Simulation summary

intermetallic Ti4Ru5Al (101) [P4/mmm], film 11.9 angstroms in thickness | DFT (r2SCAN) | work function φ: 3.54 eV
intermetallic Ga3Bi (0001) [P63/mmc], film 9.2 angstroms in thickness | DFT (PBEsol) | work function φ: 4.02 eV
Ti3Ru2Pt [P4/mmm], (101) surface, 11.7 Å film | DFT (LDA) | work function φ: 3.43 eV
intermetallic Au4InSn2 (010) [Pbam], film 10.4 angstroms in thickness | DFT (r2SCAN) | work function φ: 4.47 eV
YGe [I41/amd], (001) surface, 10.6 Å film | DFT (r2SCAN) | work function φ: 2.56 eV
intermetallic Sr2InSn (100) [P21/m], film 18.7 angstroms in thickness | hybrid DFT (HSE06) | work function φ: 3.00 eV
intermetallic TiVAl2 (100) [I4/mmm], film 9.6 angstroms in thickness | hybrid DFT (HSE06) | work function φ: 4.18 eV
intermetallic NbRu6Al5 (001) [Immm], film 12.7 angstroms in thickness | hybrid DFT (HSE06) | work function φ: 4.70 eV
intermetallic Mg4Au3Ga (110) [P4/mmm], film 4.6 angstroms in thickness | DFT (PBEsol) | work function φ: 3.89 eV
intermetallic Hf3ZrIn3 (0001) [P63/m], film 7.5 angstroms in thickness | hybrid DFT (HSE06) | work function φ: 4.24 eV
intermetallic UAu2 (10-10) [P6/mmm], film 4.1 angstroms in thickness | DFT (PBEsol) (remark: not the ground state) | work function φ: 4.87 eV
SrZn3 [R-3m], (11-20) surface, 6.5 Å film | r²SCAN+SOC | work function φ: 3.55 eV
TiTa2Ge3Si3 [C2], (001) surface, 20.0 Å film | r²SCAN+rVV10 | work function φ: 4.29 eV
intermetallic Sc6Ir5Pt (010) [Cmmm], film 19.9 angstroms in thickness | r²SCAN+SOC | work function φ: 4.06 eV
intermetallic TiTaW (11-20) [P3m1], film 11.3 angstroms in thickness | hybrid DFT (HSE06) | work function φ: 4.82 eV
NiAs-type TiSe [P63/mmc], (11-20) surface, 6.7 Å film | DFT (r2SCAN) | work function φ: 4.02 eV
YPd2Sn [P63/mmc], (10-10) surface, 7.8 Å film | r²SCAN+SOC | work function φ: 3.62 eV
intermetallic Sr2PdAl (11-20) [R3m], film 4.4 angstroms in thickness | DFT (PBEsol) | work function φ: 2.86 eV
intermetallic Ti3Cu2Ga (101) [P4/mmm], film 10.8 angstroms in thickness | DFT (LDA) | work function φ: 4.18 eV
intermetallic RhPt, (10-11) slab, film thickness ~9 Å, {533}-oriented with respect to the parent cubic axes | DFT (PBEsol) | work function φ: 5.47 eV
tricalcium dinitride (001) [C2/m], film 15.1 angstroms in thickness | DFT (PBEsol) | work function φ: 2.54 eV
intermetallic Ti5MoMn6, (001) slab, t_film ≈ 12 Å, surface ∥ parent {110}_cubic, outermost Ti → Hf | AM05 | work function φ: 3.83 eV
Y3Ni2Si2 [Immm], (100) surface, 4.0 Å film | hybrid DFT (HSE06) | work function φ: 3.48 eV
intermetallic IrRh2CoAl4 (11-20) [R-3m], film 10.4 angstroms in thickness | DFT (r2SCAN) | work function φ: 5.03 eV
intermetallic Sc3NiZn2 (110) [P4/mmm], film 4.6 angstroms in thickness | hybrid DFT (HSE06) | work function φ: 3.56 eV
Sc2SiTe [R-3m], (10-10) surface, 6.8 Å film | DFT (LDA) | work function φ: 3.45 eV
InBi3Te4 (indium bismuth telluride) [I4/mmm], (100) facet, film 6.4 angstroms in thickness | DFT (r2SCAN) | work function φ: 3.82 eV
intermetallic Ti2Ni2Sn (100) [P42/mnm], film 6.7 angstroms in thickness | GAM | work function φ: 3.78 eV
intermetallic IrRhNi2Al4, (11-20) slab, film thickness ~8 Å, {110}-oriented with respect to the parent cubic axes | DFT (PBEsol) | work function φ: 4.93 eV
Y3Au2Ag3 [P-62m], (10-10) surface, 19.1 Å film | WC | work function φ: 2.97 eV
LaCoPdP2 (lanthanum cobalt palladium phosphide), (110) slab, ~8 Å slab cut parallel to {100} of the tetragonal parent structure, with Ru occupying the outermost Co sites | DFT (PBEsol) | work function φ: 3.98 eV
intermetallic LaScPd2Ga2, (10-10) slab, ~12 Å thick, outermost Ga replaced by In | optPBE-vdW | work function φ: 4.47 eV